Crystal & System & Method & Remark & Overall barrier for reaction and desorption, taken as the largest uphill energy difference from any earlier to any later state [eV] \\
\hline
α-cristobalite SiO2(101) with 4.9 single silanols per nm² & reaction O-H* + La(iPrCp)3 → O-La(iPrCp)2* + iPrCpH (first ligand exchange), 1.63 nm² cell & HSE06-D3(BJ)//r²SCAN+rVV10 & r2SCAN+rVV10 missed its lab check on barriers; the path ends above the lowest product, and the step's own rise may be far lower & 1.28 \\